MS0 predicts that trigonal CsRb2At3 (P-3m1, no. 164) (-0.5% biaxial strain parallel to (0001)) has a strain-induced change in total energy of 0.109 meV/atom and a ⟨σ∥⟩ (tension positive) of -0.053 GPa.
HSE06 hybrid DFT predicts that orthorhombic Ag3PS4 (silver orthothiophosphate) (Pmn21, no. 31) (remark: without LO-TO splitting) has a maximum zone-center phonon frequency (no LO-TO splitting) of 550 1/cm.
DFT (PBEsol) gives rhombohedral Al2B3N5 (R3m, no. 160) an atomic volume of 7.7 Å³/atom.
DD-RSH-CAM gives KGe2H3O5 (P1) a theoretical minimum direct band gap of 5.638 eV.